{"compound": "ordered MoSe0.5Te1.5", "space_group": "Cm", "method": "r2SCAN+rVV10", "directionally averaged hole effective mass (harmonic mean) [m_0]": 1.358}
{"compound": "wolframite-type MgMoO4", "system": "Ge-for-O substitution (Ge_O) (next to 1 Mg and 2 Mo), site fraction 1/16", "method": "optB88-vdW+U", "M_tot per cell [Bohr magnetons]": 0.002, "maximum atom-resolved spin moment [Bohr magnetons]": 0.016}
{"compound": "Cs2RhF6", "space_group": "P-3m1", "method": "DFT-r2SCAN", "remark": "doubtful: the run may have ended in a false, metastable or unconverged electronic or spin state", "maximum atom-resolved spin moment [Bohr magnetons]": 0.684}
{"compound": "Ho2CN2O2", "space_group": "P-3m1", "method": "DFT-r2SCAN", "net magnetic moment μ [μB/atom]": 1.14}
{"compound": "VNi3Se4", "space_group": "P-43m", "system": "Pt-for-Ni substitution (Pt_Ni), site fraction 1/12", "method": "optB88-vdW", "density of states N(E) averaged over approximately E_F ± 0.4 eV [states/eV per atom]": 0.859}
{"compound": "(11-20) SrCa2N2 surface", "space_group": "P-3m1", "system": "d_slab = 9.8 Å", "method": "PET-OMat-S (machine-learned potential)", "surface energy σ [J/m²]": 0.89}
{"compound": "Co2AgS4", "space_group": "I41/amd", "system": "Pb substituting for Ag, 1 in 4", "method": "DFT-r2SCAN", "density of states N(E) averaged over approximately E_F ± 0.4 eV [states/eV per atom]": 0.301}
{"compound": "(10-10) CsCaI3 surface", "space_group": "R-3c", "system": "d_slab = 10.0 Å", "method": "DFT-r2SCAN", "IP [eV]": 6.35}
{"compound": "ordered Ga0.625Al0.375Sb", "space_group": "Cm", "system": "Ge-for-Al substitution (Ge_Al) (site 2 of 3), site fraction 1/6", "method": "WC", "remark": "doubtful: it includes the strain energy of another functional's geometry", "substitution energy [eV]": 0.92}
{"compound": "SrCaGa4O8", "space_group": "Imm2", "system": "neutral Sr self-interstitial (Sr_i), supercell size: 28 atoms, reference: pure elements", "method": "DFT-HSE06", "formation energy E_f [eV]": -0.05}
{"compound": "(100) CsK2Au2 surface", "space_group": "Cmc2_1", "system": "d_slab = 10.3 Å", "method": "DFT-HSE06", "electron work function [eV]": 2.12}
{"compound": "Ta7Se12", "space_group": "C2/m", "system": "ultrathin sheet, 1L nanosheet", "method": "r2SCAN+D3(BJ)", "ΔH_f [eV atom⁻¹]": -0.86}
{"compound": "LaRhGa", "space_group": "P4/nmm", "system": "neutral H interstitial, 24-atom cell", "method": "DFT-HSE06", "density of states N(E) averaged over approximately E_F ± 0.4 eV [states/eV per atom]": 0.532}
{"compound": "(100) Ac4CoCl5 surface", "space_group": "Immm", "system": "d_slab = 8.0 Å", "method": "r2SCAN+rVV10", "remark": "doubtful: the gap is so narrow that the bands may be crossed or inverted", "calculated direct gap E_g,dir [eV]": 0.112}
{"compound": "MoSeTe", "space_group": "P6_3mc", "system": "Sb-for-Te substitution (Sb_Te), with 12.5% antimony", "method": "r2SCAN+rVV10", "a [Å]": 3.441, "lattice constant c [Å]": 13.36, "average distance from the dopant site to its 3 nearest neighbors [Å]": 2.768, "change in average atomic volume [%]": -0.999}
{"compound": "Co2Sb3", "space_group": "R-3c", "method": "PET-OMat-S (machine-learned potential)", "bulk elastic modulus [GPa]": 96}